DFT results

* Pr₃P₂ (space group R-3m, #166): r2SCAN+D4 cell volume per atom 29.9 Å3/atom
* Mg₂CdZnO₄ (space group Pmn2₁, #31): r2SCAN cell volume per atom 12.8 Å3/atom
* Sc₂PtSi (space group Fm-3m, #225): r2SCAN cell volume per atom 18.0 Å3/atom
* ZrSnO₄ (space group Cmmm, #65): r2SCAN cell volume per atom 12.5 Å3/atom